First-principles data

Compound & Space group & Case & Method & Remark & Result \\
\hline
Cd2MgZn3Te6 & P1 & - & PBEsol & - & density 5.446 g/cm³; mean distance to the nearest neighbour 2.670 Å; lattice constant a 7.675 Å; lattice constant b 7.677 Å; lattice constant c 7.678 Å; mean distance from Zn to its 4 nearest neighbours 2.642 Å \\
InGaAl4P2Sb4 & Cm & - & HISS+SOC & - & calculated smallest direct gap 1.687 eV \\
ScTiRuFe & F$\bar{4}$3m & - & PBEsol & - & density of states within about 0.2 eV of the Fermi level 0.869 states/eV per atom; mean Fermi velocity 3.706 10⁵ m/s; spin polarisation near the Fermi level -18.55 %; shear modulus (Hill average) 74.56 GPa; Young's modulus (Hill average) 196.0 GPa; elastic constant C11 318.0 GPa \\
RbAuSeTe$_{2}$ & C2/c & - & HSE06 & - & calculated smallest direct gap 1.285 eV \\
beta-zirconium monosilicide & - & - & PBEsol & doubtful & mean Fermi velocity 4.902 10⁵ m/s \\
Ca4PSbBr2 & P2/m & - & HSE06 & - & calculated smallest direct gap 1.657 eV \\
Ba$_{2}$N (dibarium nitride) & P4/nmm & in the Ba$_{2}$O lattice & r2SCAN & - & density of states within about 0.2 eV of the Fermi level 0.575 states/eV per atom \\
Zr2SnS6 & C2/m & - & r2SCAN+rVV10 & without LO-TO splitting & highest zone-center phonon 339 cm⁻¹ \\
In5Ga2Sb3As4 & R3m & -2.4% uniaxial strain along [0001] & LDA & - & calculated band gap 0.00 eV \\
CoCuTi2 & Imm2 & on the lattice of CoCuAl2 & PBEsol & - & density of states within about 0.2 eV of the Fermi level 1.060 states/eV per atom; mean Fermi velocity 2.362 10⁵ m/s \\
Rb2SnHg2Te4 & C2/m & - & LDA & - & formation energy -0.52 eV per atom \\
Mg$_{2}$ZnCdPt$_{2}$O$_{8}$ & Imm2 & - & SevenNet-l3i5 (machine-learned potential) & - & transverse speed of sound in a polycrystal 2.431 km/s; elastic Debye temperature 354.8 K \\
Zr2Zn & C2/m & - & PET-OMat-S (machine-learned potential) & - & highest zone-centre vibration of the computed cell 198.2 cm⁻¹ \\
W$_{3}$TiN$_{4}$ & Pm & - & r2SCAN+SOC & - & density of states within about 0.2 eV of the Fermi level 0.178 states/eV per atom \\
Heusler Ni$_{2}$MgSb & - & - & r2SCAN & - & density of states within about 0.2 eV of the Fermi level 0.402 states/eV per atom; mean Fermi velocity 6.520 10⁵ m/s; Drude plasma energy (mean over directions) 5.722 eV; resistivity times mean free path, ρλ (mean over directions) 10.19 10⁻¹⁶ Ω m² \\
CsLiCdTe2 & I-4m2 & - & LAK & - & volume 36.0 Å³ per atom \\
Nb$_{2}$TiAlC$_{2}$ & P6$_{3}$mc & - & HSE06 & - & calculated band gap 0.00 eV \\
CuInSnSe$_{4}$ & I$\bar{4}$ & - & PBEsol & without LO-TO splitting & highest zone-center phonon 221 cm⁻¹ \\
Sc$_{4}$Zn$_{3}$CdSn$_{4}$ & Imm2 & - & vdW-DF-C09 & - & density of states within about 0.4 eV of the Fermi level 0.426 states/eV per atom \\
BaCoIn$_{3}$ & Pm$\bar{3}$m & - & SOGGA & - & bulk modulus 66 GPa \\
CsAuCaTe$_{2}$ & Cmme & - & vdW-DF3-opt2 & - & formation energy -1.00 eV per atom \\
WS$_{3}$ (tungsten trisulphide) & P4/nmm & - & HSEsol & - & highest zone-centre vibration of the computed cell 563.0 cm⁻¹ \\
TaPO$_{5}$ & P4/nmm & - & r2SCAN+D3(BJ) & - & lowest optical phonon at the zone centre (negative if imaginary) -42.93 cm⁻¹; mean electronic relative permittivity 3.735; long-wavelength refractive index (mean over directions) 1.933; birefringence (extraordinary less ordinary index) 0.060 \\
Cd$_{6}$ZnSe$_{7}$ & R3m & - & Stillinger-Weber (force field) & - & bulk modulus 55 GPa \\